Simulation summary

HfZrIrGe (space group Pmmn)
functional: DFT (PBE)
formation energy per atom: -0.88 eV atom⁻¹

rhombohedral perovskite CsGeCl3
functional: a fit to the RPA's screening (on r2SCAN's bands)
reciprocal screening length: 1.17 Å⁻¹

CuInS2 (space group Pna21)
functional: DFT (r2SCAN)
energy released on O2 uptake: 3.87 eV per molecule
first-step O2 uptake by mass: 14.8 %

BeInAlTe4 (space group I-4)
functional: hybrid DFT (HSE06)
calculated minimum direct band gap: 2.25 eV
density: 5.14 g cm⁻³
formation energy with respect to competing phases: 7 meV per atom

CoPS (space group Pca2_1)
functional: r2SCAN+rVV10
density: 5.18 g cm⁻³
formation energy with respect to competing phases: -104 meV per atom
cohesion energy: 4.52 eV atom⁻¹
observed: CoPS (pyrite-type derivative, tetragonal): density = 5.08 g/cm³ (298 K, X-ray density)

AgPO3 (space group P4_122)
functional: DFT (PBE)
formation energy per atom: -1.51 eV atom⁻¹

Hg7F13 (space group I4/mmm)
functional: DFT (r2SCAN)
V/N: 14.7 Å³/atom

beta-Li2ZrCl6 (space group C2/m)
functional: DFT (r2SCAN)
formation energy per atom: -2.11 eV atom⁻¹

NaCuTe (space group P4/nmm)
functional: hybrid DFT (HSE06)
calculated band-gap energy: 1.74 eV

Pd9Se (space group Cmmm)
functional: DFT (PBE)
largest atomic magnetic moment: 0.26 μB
saturation magnetic polarisation Js: 0.06 T
modulus of the electron spin polarization P(EF): 19 %
energy of the lowest non-ferromagnetic order relative to the ferromagnetic state: 0.0 meV per magnetic atom

Zr3Rh2IrSn3 (space group P-62m)
functional: DFT (r2SCAN)
magnetic moment: 0.00 μB/atom

Sc2Rh6B (space group Fm-3m)
functional: DFT (r2SCAN)
bulk modulus: 215 GPa